DFT results

When the (301) surface of In4BiTe2 (I41/amd) is calculated with r2SCAN+rVV10 (remark: perhaps lowered by a distortion), the surface energy γ is 0.38 J/m^2. We ran DFT (r2SCAN) on the (010) surface of orthorhombic Ta₂Nb (Fmmm) and found that its surface energy γ is 2.44 J/m^2. We ran r2SCAN+rVV10 on the (0001) surface of rhombohedral MgAl₂Te₄ (R3̄m) and found that its surface energy γ is 0.11 J/m^2. We ran r2SCAN+rVV10 on the (010) surface of monoclinic Cu₂InSe₃ (Cc) and found that its surface energy γ is 0.59 J/m^2. When the (0001) surface of trigonal Co₃Si₂ (P3̄m1) (without spin polarization) is calculated with DFT (r2SCAN), the surface energy γ is 2.15 J/m^2. We ran DFT (r2SCAN) on the (130) surface of orthorhombic Sr₂Ni₉Ge (Cmmm) and found that its surface energy γ is 1.48 J/m^2. We ran DFT (r2SCAN) on the (001) surface of VSbO4 (Pnna) and found that its surface energy γ is 0.41 J/m^2. When the (110) surface of fcc neodymium (Fm3̄m) is calculated with DFT (r2SCAN), the surface energy γ is 0.92 J/m^2.